Crystal, System, Method, Remark, Result
"initially bare cubic TaN(100), then modified (added Cl: 7.8 per nm²)", "recoil ejection of Cl from the surface, outermost Cl coordinated to 1 Ta of the surface, one run after a 4.227 eV kick straight out along the normal, lateral cell area 0.77 nm², 0 K", r2SCAN molecular dynamics, -, force on chlorine directed back towards the surface at 13.02 fs 2.59 eV/Å; force on chlorine directed back towards the surface at 24.98 fs 2.02 eV/Å; force on chlorine directed back towards the surface at 41.73 fs 1.24 eV/Å; force on chlorine directed back towards the surface at 64.18 fs 0.53 eV/Å; force on chlorine directed back towards the surface at 89.45 fs 0.19 eV/Å
"reconstructed amorphous InGaZnO4 with OH, plus 3.4 HCl per nm²", "recoil ejection of Cl from the surface, outermost Cl coordinated to 1 Zn of the surface, one run after a 5.656 eV kick straight out along the normal, lateral cell area 1.16 nm², 0 K", r2SCAN molecular dynamics, the fragment may still share charge with the slab where its flight was stopped; a learned potential made the glass, force on chlorine directed back towards the surface at 10.3 fs 1.48 eV/Å; force on chlorine directed back towards the surface at 19.3 fs 1.79 eV/Å; force on chlorine directed back towards the surface at 29.8 fs 1.71 eV/Å; force on chlorine directed back towards the surface at 41.8 fs 1.48 eV/Å; force on chlorine directed back towards the surface at 56.8 fs 1.14 eV/Å; force on chlorine directed back towards the surface at 71.8 fs 0.85 eV/Å